Simulation summary

Within PBE+D3, GaAl₃O₆ in R32 (R32 site ordering, fraction of unlike pairs = 50%) (remark: doubtful: it includes the strain energy of another functional's geometry) is found to have an enthalpy of formation of -2.76 eV atom⁻¹.